Simulation summary

RPBE on r2SCAN geometries gives Nb replacing Ru at the peak of the γ-surface path for a 1/3[-12-10] displacement on (10-10) in Ru (P63/mmc) (remark: not checked against measurements; the reference site may not be converged) a segregation energy at the site closest to the fault plane (negative = bound) of -0.527 eV.
RPBE on r2SCAN geometries gives Sb on Ir's site at the top of the slip by 1/6[11-2] on (111) in Ir (Fm-3m) (remark: not checked against measurements) a segregation energy at the site closest to the fault plane (negative = bound) of -0.370 eV.